{"formula": "α-Mg3Sb2", "xc": "GGA-PBEsol", "formation energy from the elements [eV atom⁻¹]": -0.38, "expt.": "formation enthalpy = -68.1 kcal/mol"}
{"formula": "CsCl-type TmAu", "sg": "Pm-3m, No. 221", "xc": "HSEsol", "formation energy from the elements [eV atom⁻¹]": -0.92}